Simulation summary

With PBEsol on HSE06 geometries, we obtain for substitutional Hf on the Mg site in MgO (charge 0, spin 1, about C2h symmetry, nucleus: O with 5 Mg at 2.03 to 2.18 Å and 1 Hf at 2.21 Å, 2.21 Å from the atom with the most spin, mean of 2 alike) (remark: another electronic state than HSE06's; not a gapped ground state in this method) a ¹⁷O isotropic hyperfine coupling constant of -19.5 MHz, a ¹⁷O dipolar hyperfine coupling T (A∥ = a_iso + 2T) of -0.82 MHz, a ¹⁷O C_Q of 0.16 MHz and a net spin within the atom's Voronoi cell of 0.065 electrons.

With r²SCAN on HSE06 geometries, we obtain for Hf on Si's site next to S on O's site in α-quartz SiO2 in P3221 (charge +1, spin 1/2, about C1 symmetry, nucleus: O with 2 Si at 1.60 to 1.62 Å, 3.05 Å from the atom with the most spin, the higher in isotropic coupling's size of 2 such) (remark: in a test radical the isotropic part was over 25% off the all-electron value) a ¹⁷O isotropic hyperfine coupling constant of -2.94 MHz and a ¹⁷O dipolar hyperfine coupling T (A∥ = a_iso + 2T) of -2.76 MHz.

Calculations on a complex of substitutional Ga on the Al site and substitutional N on the O site in theta-Al2O3 (charge 0, spin 1/2, on the Al site with 4 O at a mean 1.77 Å and the O site with 3 Al at a mean 1.79 Å, about C1 symmetry, nucleus: O with 3 Al at 1.75 to 1.88 Å, 2.72 Å from the atom with the most spin) with r²SCAN on HSE06 geometries (remark: in a test radical the isotropic part was over 25% off the all-electron value) yield a ¹⁷O isotropic hyperfine coupling constant of -2.80 MHz and a ¹⁷O dipolar hyperfine coupling T (A∥ = a_iso + 2T) of -3.19 MHz.

Calculations on a complex of substitutional Mg on the Hf site and substitutional S on the O site in monoclinic HfO2 (charge -1, spin 1/2, on the O site with 3 Hf at a mean 2.08 Å, about C1 symmetry, nucleus: O with 3 Hf at 2.08 to 2.14 Å, 3.0 Å from the atom with the most spin) with DD-PBE0 on HSE06 geometries (remark: this charge is never the stable one) yield a ¹⁷O isotropic hyperfine coupling constant of -7.46 MHz, a ¹⁷O dipolar hyperfine coupling T (A∥ = a_iso + 2T) of -4.18 MHz, a ¹⁷O C_Q of 1.71 MHz and a net spin within the atom's Voronoi cell of 0.030 electrons.

With r²SCAN on HSE06 geometries, we obtain for a complex of substitutional La on the Zr site and a H interstitial in monoclinic ZrO2 in P21/c, monoclinic (charge -1, spin 1/2, about C1 symmetry, nucleus: O with 4 Zr at 2.14 to 2.26 Å, 2.19 Å from the atom with the most spin) (remark: this charge is never the stable one; in a test radical the isotropic part was over 25% off the all-electron value) a ¹⁷O isotropic hyperfine coupling constant of -5.13 MHz and a ¹⁷O dipolar hyperfine coupling T (A∥ = a_iso + 2T) of -6.40 MHz.

Calculations on substitutional Co on the Hf site in hafnon (HfSiO4) (charge 0, spin 5/2, about Cs symmetry, nucleus: O with 1 Si at 1.63 Å, 1 Co at 1.98 Å and 1 Hf at 2.23 Å, 1.98 Å from the atom with the most spin) with HSE06 yield a ¹⁷O isotropic hyperfine coupling constant of -15.5 MHz, a ¹⁷O dipolar hyperfine coupling T (A∥ = a_iso + 2T) of -2.33 MHz, a net spin within the atom's Voronoi cell of 0.107 electrons, a s-orbital spin population in the atom's PAW sphere of 0.009 electrons and a p-projected spin magnetization within the atom's PAW sphere of 0.091 electrons.

Calculations on Zn on Y's site in cubic Y2O3 in Ia-3 (charge 0, spin 1/2, on the Y site with 6 O at a mean 2.28 Å, about C1 symmetry, nucleus: O with 1 Zn at 2.21 Å and 3 Y at 2.29 to 2.33 Å, 2.95 Å from the atom with the most spin) with DD-PBE0 on HSE06 geometries (remark: a lower, rearranged state exists) yield a ¹⁷O isotropic hyperfine coupling constant of -6.36 MHz, a ¹⁷O dipolar hyperfine coupling T (A∥ = a_iso + 2T) of -7.38 MHz, a ¹⁷O C_Q of -3.22 MHz and a net spin within the atom's Voronoi cell of 0.042 electrons.

Calculations on a complex of substitutional Al on the Zr site and a H interstitial in ordered Hf0.5Zr0.5O2 in Pc, monoclinic (polar orthorhombic phase, Hf and Zr in alternate (001) planes, charge +1, spin 1/2, about C1 symmetry, nucleus: O with 1 Al at 1.97 Å, 2 Hf at 2.16 to 2.27 Å and 1 Zr at 2.39 Å, 2.53 Å from the atom with the most spin) with PBEsol on HSE06 geometries (remark: a lower, rearranged state exists) yield a ¹⁷O isotropic hyperfine coupling constant of -3.21 MHz, a ¹⁷O dipolar hyperfine coupling T (A∥ = a_iso + 2T) of -5.22 MHz, a ¹⁷O C_Q of -1.07 MHz and a net spin within the atom's Voronoi cell of 0.031 electrons.

Calculations on substitutional Rh on the In site in bixbyite In2O3 (charge +1, spin 1/2, on the In site with 6 O at a mean 2.18 Å, about Ci symmetry, nucleus: O with 1 Rh at 2.00 Å and 3 In at 2.21 to 2.28 Å, 2.0 Å from the atom with the most spin, mean of 2 alike) with DD-PBE0 on HSE06 geometries yield a ¹⁷O isotropic hyperfine coupling constant of -1.94 MHz, a ¹⁷O dipolar hyperfine coupling T (A∥ = a_iso + 2T) of -7.00 MHz, a ¹⁷O C_Q of -4.50 MHz and a net spin within the atom's Voronoi cell of 0.035 electrons.

With DD-PBE0 on HSE06 geometries, we obtain for a complex of substitutional Hf on the Ge site and a H interstitial in α-quartz GeO2 (charge 0, spin 1/2, about C1 symmetry, nucleus: O with 1 Ge at 1.72 Å and 1 Hf at 1.93 Å, 3.38 Å from the atom with the most spin) (remark: this charge is never the stable one) a ¹⁷O isotropic hyperfine coupling constant of -20.1 MHz, a ¹⁷O dipolar hyperfine coupling T (A∥ = a_iso + 2T) of -1.35 MHz, a ¹⁷O C_Q of -5.55 MHz and a net spin within the atom's Voronoi cell of 0.025 electrons.

With DD-PBE0 on HSE06 geometries, we obtain for Li on Ga's site in β-Ga2O3 in C2/m (charge 0, spin 1, on the Ga site with 4 O at a mean 1.84 Å, about C1 symmetry, nucleus: O with 2 Ga at 1.89 to 2.01 Å and 1 Li at 1.94 Å, 2.98 Å from the atom with the most spin) a ¹⁷O isotropic hyperfine coupling constant of -30.0 MHz, a ¹⁷O dipolar hyperfine coupling T (A∥ = a_iso + 2T) of -64.2 MHz, a ¹⁷O C_Q of -12.8 MHz and a net spin within the atom's Voronoi cell of 0.844 electrons.

Calculations on substitutional Ir on the Ti site in tetragonal SrTiO3 (charge +2, spin 3/2, about C1 symmetry, nucleus: O with 1 Ir at 1.92 Å, 1 Ti at 2.06 Å and 2 Sr at 2.69 to 2.72 Å, 1.92 Å from the atom with the most spin) with r²SCAN on HSE06 geometries (remark: some of the distortion may be the host's own; in a test radical the isotropic part was over 25% off the all-electron value) yield a ¹⁷O isotropic hyperfine coupling constant of -6.81 MHz and a ¹⁷O dipolar hyperfine coupling T (A∥ = a_iso + 2T) of 4.90 MHz.